Computed values

When the oxidation in water of the germanium–hydrogen bond of GeH(GeH₃)₂-H, a cluster representing germanium, by H₂SO₅ (3 further explicit waters, etchant at 1 mol/L, its parts already together, one-step oxidation) is calculated with LC-ωPBE-D3(BJ)/SMD//B3LYP-D4 (remark: this method missed its lab check; the change with temperature is unreliable; B3LYP-D4 and ωB97M-V disagree, so the saddle may be misplaced; ωB97M-V's barriers for Ge and SiGe are far above those from measured etch rates), the log10 of the Eyring rate per bond in s⁻¹ (80 °C, 1 mol/L of preassociated etchant) is -8.6 and the log10 of the Eyring rate per bond in s⁻¹ (130 °C, 1 mol/L of preassociated etchant) is -7.0.
We ran r2SCAN-D4/SMD//B3LYP-D4 on the aqueous cleavage of the B-O bond of B(OH)2-OSi(OH)3 (a cluster model of borosilicate glass) by HF with HCl (3 further explicit waters, etchant at 1 mol/L, its parts already together, associative path) (remark: this method missed its lab check; the change with temperature is unreliable) and found that its log10 of the Eyring rate per bond in s⁻¹ (80 °C, 1 mol/L of preassociated etchant) is 6.7.
When Si–N bond cleavage in Si(CH₃)(OH)₂-NHSiH₃ (a cluster model of SiCN) by H₃PO₄ in aqueous solution (3 further explicit waters, etchant at 1 mol/L, associative path) is calculated with LC-ωPBE-D3(BJ)/SMD//B3LYP-D4 (remark: this method missed its lab check; the change with temperature is unreliable; ωB97M-V's Si-N barriers are far below those from measured etch rates), the log10 of the Eyring rate per bond in s⁻¹ (80 °C, 1 mol/L of etchant) is 4.4 and the log10 of the Eyring rate per bond in s⁻¹ (160 °C, 1 mol/L of etchant) is 3.9.
We ran LC-ωPBE-D3(BJ)/SMD//B3LYP-D4 on the aqueous cleavage of the Si-H bond of Si-H at a corner of a ten-atom cage cut from silicon and capped with H, as on a (111) face (a cluster model of silicon) by OH⁻ (3 further explicit waters, etchant at 1 mol/L, associative path) (remark: this method missed its lab check; the change with temperature is unreliable) and found that its log10 of the Eyring rate per bond in s⁻¹ (80 °C, 1 mol/L of etchant) is -4.7.
When the aqueous cleavage of the Si-Si bond of Si(OH)-Si at a corner of a ten-atom cage cut from silicon and capped with H, as on a (111) face (a cluster model of silicon) by water (3 further explicit waters, in pure water, associative path) is calculated with PBE0-D3(BJ)/SMD//B3LYP-D4 (remark: this method missed its lab check; the change with temperature is unreliable), the log10 of the Eyring rate per bond in s⁻¹ (80 °C, in pure water) is -3.7 and the log10 of the Eyring rate per bond in s⁻¹ (160 °C, in pure water) is -2.3.
When the oxidation of the Ge–H bond in the SiGe cluster model Ge(SiH₃)(OH)₂–H by H₂O₂ in aqueous solution (3 further explicit waters, etchant at 1 mol/L, one-step oxidation) is calculated with PBE0-D3(BJ)/SMD//B3LYP-D4 (remark: this method missed its lab check; the change with temperature is unreliable; B3LYP-D4 and ωB97M-V disagree, so the saddle may be misplaced; ωB97M-V's barriers for Ge and SiGe are far above those from measured etch rates), the log10 of the Eyring rate per bond in s⁻¹ (80 °C, 1 mol/L of etchant) is -7.1.
When the aqueous hydrolysis of the Si-O bond of Si(NHSiH₃)₂(OH)-OSiH₃ (SiON cluster model) assisted by H₃PO₄ (3 further explicit waters, etchant at 1 mol/L, associative path) is calculated with LC-ωPBE-D3(BJ)/SMD//B3LYP-D4 (remark: this method missed its lab check; the change with temperature is unreliable), the log10 of the Eyring rate per bond in s⁻¹ (80 °C, 1 mol/L of etchant) is 1.4 and the log10 of the Eyring rate per bond in s⁻¹ (160 °C, 1 mol/L of etchant) is 1.5.
We ran LC-ωPBE-D3(BJ)/SMD//B3LYP-D4 on Ga–O bond cleavage in Ga(OH)₂(H₂O)-OGa(OH)₂(H₂O) (a cluster model of Ga₂O₃) by HCl in aqueous solution (3 further explicit waters, etchant at 1 mol/L, its parts already together, a path on which the metal first binds the new group) (remark: this method missed its lab check; the change with temperature is unreliable; the metal has fewer neighbors than in many solids, so may react far more easily than its film; the metal may hold too few waters; ωB97M-V's barriers on metals are below measured ones; forms with a further bridge, which can be much lower, were left out) and found that its log10 of the Eyring rate per bond in s⁻¹ (80 °C, 1 mol/L of preassociated etchant) is 8.3.